First-principles data

1. amorphous In-Zn-O with In:Zn = 2:1, O atom (neighbours In at 2.12 Å (which has 5 O), In at 2.13 Å (5 O), In at 2.42 Å (5 O), In at 2.49 Å (6 O); 2.44 Å from the defect) at an O vacancy (charge +2; the missing O was bonded to 4 In; nearest metals In at 2.4 Å, In at 2.4 Å, In at 2.7 Å, In at 2.9 Å and Zn at 3.6 Å): LAK on r2SCAN geometries (remark: such values missed their lab check; a learned potential made the glass) ¹⁷O NMR quadrupolar coupling parameter C_Q 4.23 MHz, quadrupolar asymmetry parameter ηQ 0.29
2. α-alumina (space group #167), N_O-Y_Al pair, charge 0, spin 1/2, about C1 symmetry, nucleus: Al with 5 O at 1.86 to 2.00 Å and 1 N at 1.88 Å, 1.88 Å from the atom with the most spin: HSE ²⁷Al quadrupolar coupling constant -7.59 MHz, electric field gradient asymmetry parameter 0.27, Voronoi spin population of the atom 0.000 electrons, s contribution to the site's PAW-sphere spin magnetisation -0.003 electrons, atomic p spin population ρp (PAW sphere) -0.005 electrons, d-projected spin magnetization within the atom's PAW sphere 0.001 electrons